Calculations on Sr3RuO6 (space group P21/c) with r²SCAN (remark: the magnetic order is undecided) yield a net magnetic moment μ of 0.20 Bohr magnetons per atom.
Calculations on Pd$_3$Si (space group Pnma, no. 62) with r²SCAN yield a net magnetic moment μ of 0.00 Bohr magnetons per atom.
Calculations on MgV$_4$W$_5$ (space group P4/mmm, no. 123) with r²SCAN (remark: the magnetic order is undecided) yield a net magnetic moment μ of 0.11 Bohr magnetons per atom.
Calculations on In$_2$TeSe (space group P$\bar{6}$m2, no. 187) with HSEsol yield a net magnetic moment μ of 0.00 Bohr magnetons per atom.
Calculations on anti-bixbyite magnesium nitride with r2SCAN+rVV10 yield a net magnetic moment μ of 0.00 Bohr magnetons per atom.
With r²SCAN, we obtain for Pd$_2$Al (space group Pnma, no. 62) a net magnetic moment μ of 0.00 Bohr magnetons per atom.
With r²SCAN, we obtain for Nb$_2$MnB$_2$ (space group P4/mbm, no. 127) a net magnetic moment μ of 0.00 Bohr magnetons per atom.
With HSE06+D3, we obtain for copper(I) azide (space group I4$_1$/amd, no. 141) a net magnetic moment μ of 0.00 Bohr magnetons per atom.
With r2SCAN+rVV10, we obtain for Sc3SbTe2 (space group P-3m1) a net magnetic moment μ of 0.00 Bohr magnetons per atom.
Calculations on LiBa$_2$Fe$_2$N$_3$ (space group C2/c, no. 15) with r²SCAN yield a net magnetic moment μ of 0.00 Bohr magnetons per atom.
Calculations on CaAsP$_2$ (space group P$\bar{1}$, no. 2) with r²SCAN yield a net magnetic moment μ of 0.00 Bohr magnetons per atom.
Calculations on disilicon tritelluride (space group P$\bar{3}$1m, no. 162) with r2SCAN+D4 yield a net magnetic moment μ of 0.00 Bohr magnetons per atom.
Calculations on Gd$_2$RhAl$_6$Si$_4$ (space group R$\bar{3}$m, no. 166) with r²SCAN (remark: the magnetic order is undecided) yield a net magnetic moment μ of 1.10 Bohr magnetons per atom.
With r²SCAN, we obtain for Co$_3$Pt$_8$ (space group C2/m, no. 12) a net magnetic moment μ of 0.82 Bohr magnetons per atom.
With HSE06, we obtain for Au$_2$InGaO$_4$ (space group P$\bar{3}$m1, no. 164) a net magnetic moment μ of 0.00 Bohr magnetons per atom.
With r2SCAN+rVV10, we obtain for CuMg$_2$InS$_4$ (space group I$\bar{4}$2m, no. 121) a net magnetic moment μ of 0.00 Bohr magnetons per atom.